Task: estimate the r2SCAN result for Au1 Nb2 Sn1 in P4/mmm.
Answer: second-order elastic constant C11 199 GPa, second-order elastic constant C12 187 GPa, second-order elastic constant C13 126 GPa, second-order elastic constant C33 250 GPa, second-order elastic constant C44 92.2 GPa and second-order elastic constant C66 112 GPa

Q: What does r2SCAN give for AlB2-type ScB2 in P6/mmm?
A: The second-order elastic constant C11 is 514 GPa, the second-order elastic constant C12 is 46.7 GPa, the second-order elastic constant C13 is 64.4 GPa, the second-order elastic constant C33 is 397 GPa and the second-order elastic constant C44 is 189 GPa.